* Ga<sub>2</sub>ZnNi<sub>4</sub>Y [R-3m]: DFT (r2SCAN) principal component of the electric field gradient at the gallium site 6.72 ×10²¹ V/m², EFG asymmetry (Ga) 0.00, size of the Ga NMR quadrupolar coupling C<sub>Q</sub> 27.8 MHz, max. NQR freq. (Ga) 13.9 MHz
* CoHoB<sub>5</sub>O<sub>10</sub> [P2<sub>1</sub>/c]: r²SCAN+U Weiss constant θ without 4f-electron moments 4.6 K
* EuAgSeF [P4/nmm]: DFT (r2SCAN) principal component of the electric field gradient at the silver site -1.77 ×10²¹ V/m², EFG asymmetry (Ag) 0.00, principal component of the electric field gradient at the europium site 5.95 ×10²¹ V/m², EFG asymmetry (Eu) 0.00, size of the Eu NMR quadrupolar coupling C<sub>Q</sub> 130 MHz, max. NQR freq. (Eu) 39.0 MHz
* Zn<sub>2</sub>Ca<sub>2</sub>Ge [C2/m]: DFT (r2SCAN) mean ε2 over 800–2500 nm (interband only, no Drude term) 23
* ZnY<sub>2</sub> [Pnma]: DFT (r2SCAN) K<sub>0</sub> 54 GPa
* CoGeSe [P2<sub>1</sub>]: DFT (r2SCAN) splitting of the top two valence bands 0.14 eV
* Rb3AgCu2Cl8 [C2/m]: r²SCAN+U+rVV10 total magnetic moment per atom 0.00 μ_B/atom
* BP4S3Br3 [P21/m]: r²SCAN+rVV10 shifted to the HSE06 gap static index of refraction (electronic only) 2.22, high-frequency dielectric constant 4.91, refractive index at 589 nm 2.31, Δn(λ → ∞) 0.155, birefringence Δn at 589 nm 0.184, V-number 18
* Cs3HgI3 [R-3]: r²SCAN+rVV10 ⟨q<sub>Bader</sub>⟩(Cs) 0.82 e, ⟨q<sub>Bader</sub>⟩(Hg) -0.05 e, ⟨q<sub>Bader</sub>⟩(I) -0.80 e
* Eu<sub>2</sub>LiGe<sub>3</sub> [Pnnm], Mössbauer hyperfine parameters of 151Eu: DFT (r2SCAN) site-averaged isomer shift δ<sub>IS</sub> (rel. to EuF<sub>3</sub>) -9.0 mm/s
* Nb<sub>6</sub>Li<sub>5</sub>O<sub>18</sub> [P1]: DFT (r2SCAN) electron effective mass in a direction tilted 4 degrees from the a axis 17 mₑ, electron effective mass at 16° from the c axis 34 mₑ
* Cu<sub>3</sub>Pd<sub>2</sub>Sc [C2/c]: DFT (r2SCAN) minimum Cu–Cu interatomic distance 2.40 Å, closest Pd–Cu contact distance 2.63 Å, closest Sc–Pd contact distance 2.66 Å
* CrWLa<sub>2</sub>C<sub>3</sub> [Cm]: DFT (r2SCAN) (remark: metallic, and in good metals electrons carry most of the heat) K/μ 1.62, compressional wave velocity 5.10 km s⁻¹, transverse sound velocity 2.97 km s⁻¹, average sound speed v<sub>avg</sub> 3.29 km s⁻¹, θ<sub>D</sub> 389 K, minimum lattice contribution to the thermal conductivity 0.97 W/mK
* AlAuPr [Pnma]: DFT (r2SCAN) closest Au–Al contact distance 2.67 Å, closest Pr–Au contact distance 3.13 Å
* Al<sub>2</sub>GaAg<sub>8</sub> [C2/m]: DFT (r2SCAN) bulk resistivity times mean free path along the axis where the product is largest 11.4 ×10⁻¹⁶ Ω m²
* PtRh<sub>5</sub>Sc<sub>6</sub> [Cmmm]: DFT (r2SCAN) stiffness coefficient c<sub>11</sub> 219 GPa, stiffness coefficient c<sub>12</sub> 103 GPa, stiffness coefficient c<sub>13</sub> 128 GPa, stiffness coefficient c<sub>22</sub> 220 GPa, stiffness coefficient c<sub>23</sub> 127 GPa, stiffness coefficient c<sub>33</sub> 199 GPa
* Ag<sub>2</sub>CuPt<sub>3</sub> [P-3m1]: DFT (r2SCAN) K<sub>0</sub> 191 GPa
* ZnPd<sub>3</sub>Zr<sub>2</sub> [P4mm]: DFT (r2SCAN) N(E<sub>F</sub>) 0.49 per eV per atom
* Ba4TiP4 [P-43n]: hybrid DFT (HSE06) calculated E<sub>g</sub> (direct) 1.68 eV, calculated SOC-corrected band gap 1.66 eV
* ScYO<sub>2</sub>S [P4mm]: DFT (r2SCAN) K<sub>0</sub> 107 GPa
* In<sub>3</sub>Pt<sub>12</sub>Cr [P4/mmm]: DFT (r2SCAN) Cr 3d partial density of states at the Fermi level per eV per Cr atom 1.31, Pt 5d partial density of states at the Fermi level per eV per Pt atom 0.86, In 5s partial density of states at the Fermi level per eV per In atom 0.084, In 5p partial density of states at the Fermi level per eV per In atom 0.084
* Sc3Pd4Zn4 [Immm]: DFT (r2SCAN) Sc 3d partial density of states at the Fermi level per eV per Sc atom 0.94, Pd 4d partial density of states at the Fermi level per eV per Pd atom 0.12, Zn 3d partial density of states at the Fermi level per eV per Zn atom 0.008
* Pd<sub>4</sub>Si [Fdd2]: DFT (r2SCAN) stiffness coefficient c<sub>44</sub> 29.8 GPa, stiffness coefficient c<sub>55</sub> 27.1 GPa, stiffness coefficient c<sub>66</sub> 49.4 GPa
* Fe<sub>4</sub>MnTi [F-43m]: DFT (r2SCAN) minimum Fe–Fe interatomic distance 2.38 Å, closest Mn–Fe contact distance 2.80 Å, closest Ti–Fe contact distance 2.80 Å